{"compound": "TiN(001) on MoC(10−10) (tungsten carbide structure)", "method": "r2SCAN+rVV10", "separation work [J/m²]": 2.51, "W_adh (upper limit 2 × metal surface energy) [J/m²]": 2.51, "contact angle θ [°]": 66, "interfacial spacing d [Å]": 2.09}
{"compound": "Rh(001) on WO3(−101) (monoclinic tungsten trioxide structure)", "method": "r2SCAN+rVV10 with HSE06 band edges", "electron Schottky barrier [eV]": 0.07}
{"compound": "CsN3(100) covered by Nb3S4(11-20)", "method": "r2SCAN+rVV10", "remark": "this method failed a lab check: work of separation", "ideal work of separation (W_sep) [J/m²]": 0.42}
{"compound": "RbI(100) covered by AlSb(110)", "method": "r2SCAN+rVV10", "ideal work of separation (W_sep) [J/m²]": 0.20, "minimum interfacial distance [Å]": 2.79, "potential step due to the interface dipole [eV]": 1.26}
{"compound": "Mo0.75W0.25Te2 on MoTeSe", "method": "r2SCAN+rVV10", "interlayer adhesion energy [meV/Å²]": 17.46, "vdW gap width [Å]": 3.679, "interface dipole barrier [eV]": -0.112}
{"compound": "AuCu on top of Si(111)", "method": "r2SCAN", "interface energy E_int [J/m²]": 0.52}
{"compound": "hexagonal GaN(10-10) covered by BaHBr(001)", "method": "r2SCAN+rVV10 with HSE06 band edges", "band offset VBM(BaHBr) − VBM(GaN) [eV]": -0.14, "band offset CBM(BaHBr) − CBM(GaN) [eV]": 0.74}
{"compound": "1L-MoSi2N4/TiTe2 interface", "method": "r2SCAN+rVV10 with HSE06 band edges", "remark": "this method failed a lab check: a barrier's change between two contacts, against spectra", "electron Schottky barrier [eV]": 1.367, "hole Schottky barrier [eV]": 1.01}
{"compound": "Pnnm RuSb2(101) on P2/c GdTaO4(11-1)", "method": "r2SCAN+rVV10 with HSE06 band edges", "remark": "4f levels left out", "band offset VBM(RuSb2) − VBM(GdTaO4) [eV]": 3.50, "band offset CBM(RuSb2) − CBM(GdTaO4) [eV]": -1.58}
{"compound": "PtGe on top of CdTe(110)", "method": "r2SCAN with HSE06 band edges", "remark": "this method failed a lab check: a barrier's change between two contacts on one III–V crystal; this method failed a lab check: a barrier's change between two nitrides or other such compounds on Si or Ge", "electron Schottky barrier [eV]": 0.35, "hole Schottky barrier [eV]": 0.89}
{"compound": "Sr(111) on VC(001) (rock salt structure)", "method": "r2SCAN+rVV10", "separation work [J/m²]": 1.64, "W_adh (upper limit 2 × metal surface energy) [J/m²]": 0.86, "contact angle θ [°]": 0, "interfacial spacing d [Å]": 2.47}
{"compound": "Zr5Ge3(0001) contact to WS2(0001)", "method": "r2SCAN+rVV10 with HSE06 band edges", "remark": "this method failed a lab check: a barrier's change between two metals on one substrate", "electron Schottky barrier [eV]": 0.45, "hole Schottky barrier [eV]": 1.05}